Relaxed structures from a DFT study of an As vacancy near the interface of Al2O3 on Ga-terminated GaAs(001)

They can include metastable forms and reference structures, such as a clean host or a free molecule. Learned potentials proposed many of the starting structures, and made any amorphous part.

A periodic cell (Al112As95Ga112H4O190, charge -2, net moment 1 μB), relaxed in HSE06:
513
Lattice="11.3358 11.3358 0 -11.3358 11.3358 0 -0.0466 0.1965 31.2178" pbc="T T T"
O 1.745 4.093 0.228
Ga -2.665 8.703 0.158
Ga 8.676 8.7 0.16
Ga -8.764 8.833 0.231
Ga 2.57 8.838 0.232
O 1.745 15.436 0.224
Ga -11.197 11.264 0.323
Ga 0.137 11.27 0.324
Ga -3.164 14.091 0.26
Ga 8.168 14.096 0.258
Ga -5.527 16.844 0.328
Ga 5.805 16.852 0.325
Ga -6.069 11.817 0.488
Ga 5.266 11.828 0.488
Ga 2.868 2.915 0.974
Ga 2.867 14.26 0.973
As -1.524 4.306 1.389
As -1.516 15.64 1.392
As 1.257 7.168 1.47
As -4.267 7.28 1.489
As 7.075 7.275 1.49
As 1.262 18.502 1.478
As -7.236 10.068 1.706
As -1.441 10.066 1.739
As 4.101 10.076 1.705
As 9.901 10.061 1.745
As -9.988 12.681 1.921
As 1.348 12.69 1.92
As -4.37 12.81 1.875
As 6.963 12.824 1.881
As 4.374 4.45 1.958
As 4.371 15.798 1.959
Ga -2.874 5.757 2.934
Ga -2.867 17.087 2.938
Ga -0.116 2.978 2.997
Ga 2.695 5.861 3.037
Ga -5.719 8.628 3.018
Ga 5.615 8.624 3.006
Ga -0.111 14.317 3.012
Ga -0.037 8.548 3.064
Ga 2.704 17.208 3.058
Ga -0.023 19.884 3.075
Ga -2.883 11.391 3.206
Ga 8.455 11.397 3.197
Ga -8.537 11.365 3.315
Ga 2.794 11.371 3.311
Ga -5.633 14.311 3.345
Ga 5.703 14.335 3.35
As 1.325 4.367 4.442
As -1.485 1.572 4.514
As -1.487 7.142 4.453
As 4.167 7.245 4.456
As -7.164 7.257 4.485
As -4.333 9.979 4.545
As 7.009 9.976 4.534
As -1.491 12.915 4.518
As 1.338 15.708 4.462
As -1.472 18.474 4.459
As -4.205 4.471 4.597
As 1.326 9.943 4.589
As -7.122 12.858 4.632
As 4.213 12.87 4.629
As -4.192 15.777 4.58
As 1.344 21.273 4.607
Ga -0.057 0.12 5.939
Ga 2.73 2.97 5.943
Ga -0.067 5.762 5.913
Ga 5.591 5.816 5.901
Ga -2.888 8.554 5.936
Ga 8.461 8.558 5.926
Ga -0.079 11.452 5.934
Ga -0.049 17.105 5.937
Ga -2.861 2.965 5.984
Ga -5.729 5.865 5.956
Ga -8.512 8.618 6.034
Ga 2.788 8.589 5.984
Ga -5.691 11.438 6.029
Ga 5.635 11.428 5.997
Ga -2.869 14.287 6.012
Ga 2.749 14.315 5.964
As 4.187 4.382 7.31
As -1.489 10.017 7.333
As 9.876 10.007 7.341
As 1.359 1.518 7.371
As -1.46 4.368 7.381
As 1.35 7.171 7.355
As 7.016 7.192 7.353
As -4.335 7.26 7.436
As 4.195 10.02 7.387
As -7.12 10.053 7.446
As -4.287 12.877 7.414
As 1.348 12.858 7.362
As 7.049 12.873 7.381
As -1.441 15.701 7.389
As 4.2 15.738 7.354
As 1.373 18.518 7.381
Ga -0.066 2.929 8.783
Ga -2.907 5.775 8.786
Ga 2.78 5.766 8.761
Ga -0.066 8.611 8.77
Ga 5.614 8.603 8.798
Ga -2.894 11.387 8.826
Ga 2.765 11.432 8.797
Ga 8.475 11.428 8.771
Ga -5.829 14.25 8.805
Ga -0.058 14.266 8.813
Ga 5.602 14.295 8.785
Ga -2.901 17.103 8.782
Ga 2.817 17.156 8.819
Ga -0.014 19.969 8.816
Ga -8.482 11.543 8.873
Ga -5.647 8.772 8.959
As 1.362 4.344 10.15
As -1.496 7.199 10.182
As 4.176 7.199 10.198
As -7.114 7.262 10.246
As -9.915 10.048 10.244
As 1.353 10.013 10.225
As 7.054 10.024 10.18
As -1.474 12.83 10.205
As 9.872 12.825 10.216
As 4.197 12.851 10.192
As -4.345 15.692 10.154
As 1.385 15.697 10.17
As 7.019 15.692 10.227
As -1.478 18.534 10.182
As -6.972 12.759 10.341
As -4.333 10.277 10.438
Ga -0.044 5.771 11.539
Ga -8.545 14.207 11.475
Ga -5.708 5.831 11.648
Ga 5.609 5.78 11.598
Ga 8.442 8.6 11.62
Ga -2.909 8.66 11.576
Ga 5.64 11.428 11.597
Ga -3.151 14.064 11.579
Ga 8.413 14.211 11.627
Ga 2.749 14.258 11.591
Ga -0.054 17.093 11.576
Ga -0.015 0.108 11.667
Ga 2.771 8.59 11.669
Ga -8.412 8.745 11.749
Ga -0.072 11.427 11.664
Ga -4.646 12.235 12.784
As -1.436 4.318 12.931
As 4.119 4.341 12.905
As -1.528 15.563 12.851
As 1.35 7.104 13.044
As 6.988 7.235 13.041
As 4.253 10.032 13.037
As -6.81 10.266 13.024
As 4.15 15.699 12.96
As 1.371 18.507 13.027
As -1.447 21.313 13.048
As 1.421 1.538 13.051
As -4.336 7.294 13.068
As -1.414 9.916 13.068
As 6.997 12.801 13.104
As 1.368 12.864 13.058
Ga -2.852 5.773 14.243
Ga -2.862 17.03 14.224
Ga -5.908 14.164 14.26
Ga -0.037 2.968 14.418
Ga 2.793 5.677 14.44
Ga -3.044 11.171 14.4
Ga -8.401 11.45 14.422
Ga 2.877 11.49 14.438
Ga -0.141 14.282 14.413
Ga 5.481 14.288 14.403
Ga 2.747 17.037 14.448
Ga 0.001 8.551 14.498
Ga 8.444 11.311 14.488
Ga -0.023 19.904 14.489
Ga 5.554 8.599 14.576
Ga -5.824 8.665 14.611
As -4.387 15.665 15.494
As -4.345 4.435 15.585
As -1.55 12.734 15.716
As -1.493 7.033 15.844
As -9.751 9.943 15.774
As 1.585 9.947 15.79
As 9.883 12.822 15.794
As -1.513 18.348 15.801
As 4.013 7.183 15.883
As 1.307 15.621 15.928
As 3.999 18.507 15.901
As 1.369 4.299 15.956
As -7.231 12.967 15.998
As 4.106 12.984 15.994
As 7.087 9.944 16.074
As -4.235 9.88 16.16
Ga -3.135 14.166 16.864
Ga 8.225 14.212 16.889
Ga 5.625 5.766 16.997
Ga -11.103 11.512 16.97
Ga 0.173 11.508 16.951
Ga 5.605 17.121 17.061
Ga -5.53 11.694 17.215
Ga 5.813 11.728 17.211
Ga 0.167 5.958 17.323
Ga 0.142 17.295 17.311
Ga -3.136 19.332 17.32
Ga -3.143 7.986 17.375
Ga 2.387 2.702 17.604
Ga 2.34 14.052 17.586
Ga 2.648 8.572 17.671
Ga 2.648 19.873 17.654
O 6.665 7.117 17.93
O 0.914 7.661 17.92
O -4.366 13.087 17.902
O 6.995 13.102 17.896
O 0.893 18.991 17.905
O -4.675 7.089 17.993
H -6.298 16.063 18.039
H 5.004 16.037 18.062
O -10.054 12.559 18.2
O 1.253 12.561 18.168
O -0.173 10.386 18.429
O -2.638 14.982 18.435
O -0.175 21.735 18.433
O -2.622 3.665 18.465
O 4.315 8.378 18.649
O -7.028 8.367 18.66
O -6.551 11.19 18.697
O 4.806 11.205 18.687
Al -0.23 8.68 18.812
O -1.916 19.34 18.848
Al -0.234 20.027 18.798
O -0.077 5.061 18.929
O -1.9 7.972 18.886
O -0.102 16.402 18.918
O 2.815 3.869 19.016
O 2.788 15.208 19
O -9.031 9.963 19.226
O 2.326 9.981 19.212
Al 5.815 7.596 19.513
Al -10.22 11.276 19.549
Al 1.115 11.281 19.528
Al -3.797 13.763 19.486
Al 7.553 13.769 19.497
Al -5.527 7.598 19.55
Al -1.306 3.866 19.688
Al -1.328 15.198 19.668
Al -7.335 9.73 19.781
Al 4.022 9.738 19.783
Al 1.382 4.736 20.121
Al -6.118 12.092 20.097
Al 5.22 12.111 20.093
O -4.957 15.104 20.081
O 6.395 15.105 20.087
Al -6.955 15.359 20.071
Al 4.372 15.377 20.053
Al 1.362 16.073 20.109
O 4.932 6.05 20.221
O 4.92 17.377 20.231
O -2.208 2.304 20.335
O 1.892 6.576 20.292
O -4.413 12.064 20.327
O 6.926 12.076 20.325
O -2.223 13.641 20.325
O 1.878 17.914 20.282
O 0.336 3.159 20.369
O -3.998 6.904 20.432
O 0.319 14.495 20.351
O -3.995 18.242 20.388
O -5.264 9.283 20.468
O 6.066 9.29 20.453
Al -2.457 7.677 20.593
O -0.006 8.589 20.594
Al -2.456 19.022 20.563
O -0.034 19.914 20.581
O -6.98 13.536 20.678
O 4.352 13.554 20.665
Al -4.107 5.189 20.812
O -0.441 11.278 20.774
O 10.898 11.271 20.784
O -2.308 16.245 20.849
Al -4.124 16.534 20.799
O -2.29 4.912 20.866
Al 3.478 6.68 21.038
O -9.48 12.205 21.011
O 1.855 12.215 20.987
Al 3.461 18.01 21.037
O -2.593 9.36 21.117
O 8.734 9.363 21.105
O -7.513 8.426 21.169
O 3.822 8.435 21.167
Al -4.002 10.486 21.21
Al 7.328 10.492 21.205
O -7.051 10.992 21.186
O 4.286 11.009 21.176
O 3.104 4.641 21.282
O 3.086 15.977 21.27
Al 0.586 7.065 21.409
Al 9.738 12.45 21.361
Al -1.605 12.453 21.352
Al 0.571 18.397 21.4
Al -0.923 9.791 21.584
O 0.293 16.625 21.642
Al -0.935 21.122 21.583
Al 0.9 2.192 21.676
O 0.309 5.29 21.655
Al 0.891 13.531 21.658
Al -7.936 12.491 21.805
Al 3.393 12.507 21.795
O -1.461 18.469 22.046
O -1.444 7.135 22.058
Al -6.311 9.262 22.23
Al 5.027 9.258 22.231
O -2.769 11.571 22.235
O 8.567 11.567 22.235
Al -1.34 5.263 22.391
Al -1.357 16.598 22.377
O -4.58 5.197 22.532
O -4.586 16.538 22.522
O -0.567 1.829 22.632
O -0.572 13.171 22.619
O 2.154 2.742 22.826
O 6.473 10.317 22.848
O 2.15 14.074 22.811
O 3.552 6.546 22.915
O -4.861 10.316 22.853
O 3.543 17.875 22.913
Al 2.985 4.469 23.034
O 1.058 7.678 23.017
O -5.302 7.866 23.045
O 6.038 7.867 23.042
Al 2.981 15.805 23.023
O 1.05 19.013 23.006
O -2.312 3.853 23.321
Al -5.947 6.179 23.323
Al 5.39 6.181 23.329
O -0.584 9.682 23.322
O -4.664 13.445 23.27
O 6.676 13.442 23.271
O -2.32 15.189 23.309
O -0.59 21.013 23.322
O 3.982 12.191 23.444
O -7.351 12.186 23.453
Al -4.111 15.131 23.507
Al 7.233 15.127 23.513
O -7.613 9.4 23.596
O 3.728 9.403 23.596
O -6.705 15.706 23.63
O 4.627 15.703 23.62
Al -0.679 7.619 23.82
Al 2.656 7.915 23.782
Al -3.677 11.678 23.758
Al 7.659 11.68 23.758
Al -0.688 18.953 23.814
Al 2.649 19.249 23.775
Al -1.496 2.453 24.002
O -0.7 5.824 24.026
Al -1.501 13.791 23.992
O -0.709 17.159 24.014
Al -4.208 8.868 24.087
Al 7.129 8.866 24.088
O -9.847 12.015 24.275
O 1.488 12.017 24.269
Al 5.331 12.95 24.271
Al -6.004 12.951 24.276
Al -8.257 10.889 24.447
Al 3.08 10.893 24.441
Al 0.38 10.661 24.467
O 2.025 15.769 24.549
Al 0.377 21.996 24.465
Al 1.534 2.567 24.607
O 2.027 4.438 24.558
O -3.094 10.188 24.579
O 8.24 10.189 24.577
Al 1.53 13.902 24.597
O -2.56 7.81 24.687
O -2.565 19.147 24.685
O -2.576 12.729 24.838
O 8.76 12.728 24.842
O -0.184 14.419 24.95
O -0.18 3.081 24.961
O 1.766 9.69 25.006
O 1.761 21.021 25.004
O -6.032 6.278 25.077
O 5.305 6.282 25.082
O -4.916 11.832 25.211
O 6.419 11.832 25.21
O -4.516 15.548 25.158
O 6.817 15.542 25.16
Al -0.465 4.802 25.394
Al -6.324 15.789 25.413
Al 5.008 15.787 25.403
Al -0.468 16.139 25.384
O 2.327 7.184 25.464
Al -1.851 9.378 25.499
O -6.658 13.979 25.519
O 4.675 13.979 25.512
O 2.321 18.516 25.457
Al -1.853 20.713 25.497
O -0.31 8.174 25.564
O -5.225 8.955 25.626
O 6.111 8.956 25.627
O -0.316 19.503 25.561
O -0.725 10.773 25.822
O -0.726 22.107 25.82
O -7.349 11.39 25.927
O 3.987 11.394 25.922
Al 2.244 5.462 26.009
Al 2.243 16.793 26
Al 1.338 8.466 26.219
Al 1.334 19.796 26.216
O -1.943 5.129 26.328
Al -5.481 7.33 26.335
Al 5.857 7.333 26.341
O -1.942 16.468 26.323
O 2.023 2.293 26.369
Al -5.687 10.525 26.37
Al 5.646 10.527 26.369
Al -3.544 12.484 26.413
Al 7.79 12.484 26.416
O 2.02 13.63 26.362
Al -2.374 7.099 26.497
Al -2.371 18.434 26.495
O 3.754 4.871 26.639
Al -7.638 13.056 26.595
Al 3.695 13.059 26.59
O 3.752 16.204 26.633
Al -3.73 4.569 26.715
O 0.625 5.231 26.729
Al -3.727 15.906 26.715
O 0.624 16.565 26.721
O -3.995 6.504 26.816
O -3.992 17.842 26.819
O -3.419 14.113 27.034
O 7.917 14.113 27.037
O -2.453 8.909 27.096
O -2.453 20.245 27.095
Al -0.801 11.081 27.55
Al 10.533 11.079 27.549
O -6.724 7.241 27.577
O 4.615 7.244 27.584
O -4.651 11.49 27.606
O 6.681 11.492 27.608
O 2.084 9.022 27.743
O 2.082 20.354 27.739
Al 0.856 2.296 27.767
O -6.511 9.844 27.844
O 4.824 9.848 27.843
O -2.26 12.021 27.793
O 9.073 12.018 27.795
Al 0.856 13.633 27.762
O -5.295 15.868 27.785
O 6.041 15.867 27.787
O -0.666 3.161 27.986
O -1.39 6.915 27.987
O -10.646 11.89 28.016
O 0.692 11.892 28.016
O -0.666 14.498 27.982
O -1.388 18.25 27.986
Al -0.937 5.175 28.086
Al -0.935 16.509 28.082
O -6.99 13.01 28.209
O 4.344 13.014 28.204
Al 4.501 16.88 28.249
Al 4.501 5.546 28.254
Al -2.326 2.655 28.422
Al -7.598 8.543 28.38
Al 3.739 8.547 28.384
Al -2.326 13.989 28.418
O -0.326 9.699 28.508
O -0.326 21.032 28.506
O -2.723 4.516 28.723
O -2.723 15.851 28.717
Al -1.676 8.546 28.761
Al -6.51 11.316 28.77
Al 4.83 11.322 28.768
Al -1.675 19.88 28.761
Al -9.915 10.352 28.913
Al 1.422 10.357 28.914
O 1.86 2.84 29.104
O 3.017 5.393 29.089
O 1.86 14.178 29.1
O 3.018 16.729 29.084
Al -3.644 11.459 29.212
Al 7.694 11.459 29.214
Al -4.396 4.864 29.277
O -8.319 11.296 29.277
O 3.02 11.3 29.279
Al -4.395 16.197 29.276
Al -8.204 13.055 29.525
Al 3.133 13.06 29.523
O 0.091 5.342 29.574
O 0.092 16.679 29.57
O -5.665 6.029 29.725
O 5.672 6.023 29.728
O -2.912 9.848 29.708
O 8.424 9.847 29.711
Al 1.709 4.58 29.776
Al 1.71 15.918 29.77
O -3.044 13.189 29.87
O 8.291 13.189 29.872
O -7.837 8.494 30.053
O 3.502 8.498 30.058
O -5.328 11.457 30.076
O 6.009 11.463 30.078
H -0.556 0.973 30.405
H -0.552 12.319 30.405
O -1.554 7.728 30.459
O -1.549 19.062 30.46
O 1.177 10.161 30.697
O 1.176 21.489 30.696
O -4.415 15.575 30.912
O 6.912 15.576 30.912
O -7.399 13.311 31.043
O 3.936 13.32 31.041
Ga -0.476 6.263 31.135
Ga -0.471 17.595 31.136
